Simulation summary

* orthorhombic O3SrZn2 (space group Immm), Hg replacing Zn, 1 of 18 replaced: r2SCAN+D3(BJ) ΔE_sub 3.4 eV